| compound | symmetry | case | lab value | method | remark | result |
|---|---|---|---|---|---|---|
| lead(II) selenide | Cmcm | 2D form, thickness 1 layer | - | rev-vdW-DF2 | - | ΔHf -0.40 eV/atom |
| GaAlN₂ | R3m | C-on-N substitution (C(N)) (next to 1 Al and 3 Ga), 1/14 substitution | - | revPBE+D3(BJ) | doubtful: the moment doesn't fit the electron count, so bands are partly filled on this k-mesh | computed largest energy gap near the Fermi level 2.291 eV; computed energy separation between the highest filled and lowest empty states 0.000 eV |
| Sc₄InN₅ | C2/m | - | - | HSE06+D3(BJ) | - | computed band gap Eg 1.78 eV |
| B₂NP | P3m1 | (112̄0) facet, slab thickness = 4.3 Å | - | GGA-PBE | - | ionization potential 5.41 eV |
| rutile magnesium fluoride | P4₂/mnm | (100) facet, slab thickness = 11.6 Å | bulk MgF2 (P42/mnm): band gap 12.0 eV | GGA-PBEsol | - | computed direct gap Eg,dir 6.591 eV |
| HfTiN2Cl2 | P21/m | sheet, 1 layer | - | revPBE | - | E_vac − E_CBM 5.26 eV |
| LiAg₂Cd | Fm3̄m | (110) facet, slab thickness = 4.7 Å | - | revPBE+D3(BJ) | doubtful | density of states within about 0.2 eV of the Fermi energy 0.383 states/eV per atom |
| ZnSiCS | R3m | - | - | DFT-LDA | - | hole effective mass mh* harmonically averaged over directions 0.479 m0 |
| Hf4ZnSi | I422 | (100) surface, 13.2 Å film | - | GGA-PBE | - | electron work function 3.09 eV |
| Sn₂GeSi | R3m | (112̄0) facet, 6.4-Å-thick slab passivated with hydrogen | - | GGA-PBEsol | - | nucleus-to-nucleus film thickness excluding hydrogen atoms 4.245 Å; closest contact distance among atoms other than hydrogen 2.390 Å |
| CdZnS2 | R3m | (11-20) surface, 8.0 Å film | - | PBE0@PBE | - | E_vac − E_CBM 3.50 eV |
| WC-type NbN | P-6m2 | Bi substituting for Nb, 25% Bi | - | GGA-PBEsol | - | density of states within about 0.4 eV of the Fermi energy 0.377 states/eV per atom |
| yttrium tantalate | P2₁ | (100) facet, slab thickness = 10.2 Å | - | HSE06@PBE | - | ionization potential 7.97 eV |
| Cu3Au-type Pt₃In | - | - | - | LAK | - | density of states within about 0.4 eV of the Fermi energy 0.618 states/eV per atom |
| YZnAsO | P4/nmm | (100) surface, 4.0 Å film | - | GGA-PBE | - | ionization potential 4.21 eV |
| MoSBr | F4̄3m | (001) facet, slab thickness = 15.1 Å | - | GGA-PBE | - | computed direct gap Eg,dir 0.529 eV |
| manganese phosphorus trisulfide | C2/m | 2D form, thickness 1 layer | - | DFT-LDA | not the ground state | maximum local spin moment 4.647 μ_B |
| Hf3ZrSe8 | P2/m | - | - | PBE+D3(BJ) | - | unit cell dimension a 6.070 Å; unit-cell parameter b 7.445 Å; c lattice constant 6.438 Å; density 7.183 g/cm3; average nearest-neighbour interatomic distance 2.667 Å; cell angle beta (conventional cell) 90.03 degrees |
| SnSiGe₂S₈ | C2 | - | - | HSE06@PBE | - | computed band gap Eg 2.61 eV |
| YNi2B2C | I4/mmm | (100) surface, 5.3 Å film | - | GGA-PBEsol | - | density of states within about 0.2 eV of the Fermi energy 0.506 states/eV per atom |
| ZnO | R3m | neutral Li interstitial, under +1% of biaxial strain in the (111) plane, 32-atom cell, O-rich | - | GGA-PBEsol | doubtful: it includes the strain energy of another functional's geometry | ΔEf -0.83 eV |
| Cd₈TeSe₇ | P3m1 | - | - | r²SCAN | doubtful: it includes the strain energy of another functional's geometry | mixing enthalpy with respect to P63mc CdTe and P63mc CdSe 6.022 meV/atom |
| W₂MoS₆ | - | 2D form | - | r²SCAN | - | unit cell dimension a 3.183 Å; unit-cell parameter b 16.54 Å; vertical height h between the lowest and highest atoms 3.115 Å |
| In₅GaAs₂P₄ | P1 | - | - | WC | doubtful: it includes the strain energy of another functional's geometry | mixing enthalpy with respect to Cc Ga₃AsP₂ and Cc In₃AsP₂ 6.932 meV/atom |
| Pt2Ga3 | - | (0001) film, about 10 Å thick, with Ge for the outermost Ga | - | RPBE | - | electron work function 4.33 eV |
| FePtPd2Ni2 | C2 | (100) surface, 4.3 Å film | - | r²SCAN | - | electron work function 5.01 eV |
| arsenic(III) selenide | - | neutral As-on-Se antisite defect (As(Se)) (site 1 of 2) in a sheet, 30-atom supercell | - | LAK | doubtful | computed largest energy gap near the Fermi level 0.939 eV |
| C54 titanium disilicide | - | (001) facet, slab thickness = 10.6 Å | - | DFT-LDA | - | density of states within about 0.2 eV of the Fermi energy 0.569 states/eV per atom |
| Na3ScCl6 | P21/c | In substituting for Sc, 1 in 4 | - | PET-OMat-S (machine-learned potential) | - | energy of substitution 4.07 eV |
| Ga₂TeSe | P3m1 | neutral Ga vacancy (V(Ga)) (site 1 of 8), 48-atom supercell | - | PBE+D3(BJ) | doubtful: the moment doesn't fit the electron count, so bands are partly filled on this k-mesh | total magnetic moment per cell 0.555 μ_B; maximum local spin moment 0.035 μ_B |
| Si₃C₂Ge | C2 | - | - | HSE06@PBE | - | computed direct gap Eg,dir 0.951 eV |
| CoFe | P2/c | (001) facet, slab thickness = 5.7 Å | - | GGA-PBEsol | - | surface energy 2.92 J/m² |